First-principles data

According to PBEsol+D3(BJ), Li5SbO5 in C2/m (on the lattice of Li5BiO5) has a calculated band gap of 2.82 eV.

According to rev-vdW-DF2, YPdSi in P63/mmc has a calculated band gap of 0.00 eV.

At the HSE06+D3(BJ) level, ZrSPo in Pnma (+2% uniaxial strain along [100]) shows a calculated band gap of 0.00 eV.

According to TASK, monoclinic La2NbO8Ta in C2, No. 5 ((100)-plane biaxial strain: -1.6%) has a calculated band gap of 4.80 eV.

At the PBEsol+SOC level, rhombohedral P2S6V in R3, No. 146 shows a calculated band gap of 0.00 eV.

According to MS-B86bl, Mg4Pd2GaAl in P-6 has a calculated band gap of 0.00 eV.

At the DFT-PBEsol level, monoclinic MnPd4Pt in C2/m, No. 12 ((001)-plane biaxial strain: +3%) shows a calculated band gap of 0.00 eV.

According to GW (G0W0 from PBEsol), tetragonal Ag2O4PbSi in I-4, No. 82 (at 12 GPa) has a calculated band gap of 1.96 eV.

At the LAK level, orthorhombic Co2NiPtTi2W2 in Cmmm, No. 65 shows a calculated band gap of 0.00 eV.

At the SCAN0 level, tetragonal AgCuSe4SiZn in I-4, No. 82 shows a calculated band gap of 2.26 eV.

At the DFT-HSE06 level, MnRh2WO8 in Cmmm shows a calculated band gap of 0.00 eV.

According to DFT (LDA), trigonal PbSe4Te2Zn5 in P3m1, No. 156 has a calculated band gap of 0.00 eV.

At the DFT (LDA) level, monoclinic AgAlO8SSe in Cm, No. 8 shows a calculated band gap of 2.42 eV.

According to DFT-PBEsol, monoclinic Cu6S4Se3TeV2 in Cm, No. 8 ((001)-plane biaxial strain: -0.5%) has a calculated band gap of 0.74 eV.

According to rVV10, C20H20F6O4PS12 in P-1 (+1.5% uniaxial strain along [010]) has a calculated band gap of 0.00 eV.

According to DFT-PBEsol, orthorhombic Ag2BaPd in Cmcm, No. 63 has a calculated band gap of 0.00 eV.